| Compound | Space group | Case | Theory | Surface formation energy [J/m^2] |
|---|---|---|---|---|
| Li3Mg4Ni | P4/mmm | (110) surface, no spin | r2SCAN | 0.77 |